[LAK] Ni6CuAgAl4 in I4/mmm (remark: doubtful: it includes the strain energy of another functional's geometry): mixing energy relative to Ni3CuAl2 and Ni3AgAl2 in the P4/mmm structure = 22.84 meV atom⁻¹